* GePbS4 (I-4): TASK electron effective mass m* 1.05 m₀
* rhombohedral MnFe2Zn4 (R-3m, rhombohedral): MACE-MPA-0 (machine-learned potential) formation enthalpy 0.08 eV/atom
* trigonal Al3As2Sb (P31m, trigonal), on the lattice of Ga3As2Sb: r²SCAN computed smallest direct gap 1.393 eV
* monoclinic YAgS2 (P2/m, monoclinic): PBEsol (remark: without LO-TO splitting) maximum zone-center phonon frequency (no LO-TO splitting) 316 cm-1
* orthorhombic Ti5Ru (Cmmm, orthorhombic): MACE-MPA-0 (machine-learned potential) formation enthalpy -0.26 eV/atom
* triclinic ZnCdAl2I8 (P1, triclinic): SevenNet-l3i5+D3(BJ) (machine-learned potential) (remark: without LO-TO splitting) maximum zone-center phonon frequency (no LO-TO splitting) 365 cm-1
* triclinic Sn2AuI7 (P-1, triclinic): MACE-MPA-0+D3(BJ) (machine-learned potential) cell volume per atom 37.7 Å³/atom
* orthorhombic ZrSe5 (Cmcm, orthorhombic): r2SCAN+D3(BJ) unit-cell parameter a 3.705 Å, b 13.78 Å, lattice constant c 12.34 Å, crystal density 5.125 g cm⁻³, average nearest-neighbor distance 2.542 Å, shortest Zr nearest-neighbour distance 2.729 Å
* hexagonal BaPdO3 (P63mc, hexagonal): OFR2 cell volume per atom 14.8 Å³/atom
* tetragonal CsKGa2S4 (I422, tetragonal): r2SCAN+D3(BJ) (remark: doubtful: it includes the strain energy of another functional's geometry) ΔH_mix relative to KGaS2 (I4/mcm) and CsGaS2 (I4/mcm) 10.98 meV/atom
* trigonal BaZnO2 (P3121, trigonal), -1% uniaxial strain along [1-100]: r²SCAN computed smallest direct gap 2.855 eV
* trigonal MgScCu2Ga2 (P-3m1, trigonal): PBEsol (remark: without LO-TO splitting) maximum zone-center phonon frequency (no LO-TO splitting) 303 cm-1